Calculations on Ta3GaN in #63 with r²SCAN yield an average volume per atom of 14 Å³ per atom.
Calculations on CrUSe4 in #11 with r²SCAN+rVV10 yield an average volume per atom of 25 Å³ per atom.
Calculations on Fe4CoGa in P4/mmm with r²SCAN yield an average volume per atom of 12 Å³ per atom.
With r²SCANh, we obtain for Sr15Ge17O48 in I4mm (no spin) an average volume per atom of 11 Å³ per atom.